GGA-PBEsol predicts that (Ga, Nb) co-doped monoclinic ZrO₂ (P21/c) with 6.25% Ga and 6.25% Nb on the cation sites (stress-free, one quasi-random Zr28Ga2Nb2O64 cell) has an average low-frequency dielectric constant at constant strain of 21.6, a smallest principal component of the clamped static dielectric tensor of 17.7, an intermediate principal value of the clamped static dielectric tensor of 22.7 and a largest principal static dielectric constant at fixed strain of 24.6.

GGA-PBEsol predicts that Ce-substituted Pca2₁ HfO₂, 6.25% of cation sites ((001) film at 0% biaxial strain, one quasi-random Hf30Ce2O64 cell) (remark: not checked against measurements) has an average low-frequency dielectric constant at constant strain of 23.6, a through-thickness static dielectric constant at fixed strain of 23.9, an average high-frequency dielectric constant ε∞ of 5.32, a κ along the long axis a (static, fixed strain) of 21.0, a clamped static relative permittivity along b of 25.8 and an ε33^S (static, polar axis c) of 23.9.

r²SCAN predicts that (Mg, Mo) co-doped monoclinic ZrO₂ (P21/c) with 3.12% Mg and 3.12% Mo on the cation sites (stress-free, one quasi-random Zr30MgMoO64 cell) has an average low-frequency dielectric constant at constant strain of 20.8, a smallest principal component of the clamped static dielectric tensor of 16.8, an intermediate principal value of the clamped static dielectric tensor of 21.8 and a largest principal static dielectric constant at fixed strain of 23.7.

r2SCAN+rVV10 predicts that t-ZrO₂:Ca (P42/nmc) with 3.12% Ca on the cation sublattice and 1.56% charge-compensating V_O on the O sublattice (clamped to the polar phase's (111) plane at -3% biaxial strain, in its own lowest orientation, one quasi-random Zr31CaO63 cell) (remark: this method missed its lab check; the tetragonal cell is distorted, and is tetragonal only on average) has an average low-frequency dielectric constant at constant strain of 31.4, a static κ normal to the film at fixed strain, fourfold axis about 55° off the film normal of 35.0, a smallest principal component of the clamped static dielectric tensor of 17.4, an intermediate principal value of the clamped static dielectric tensor of 35.0 and a largest principal static dielectric constant at fixed strain of 41.8.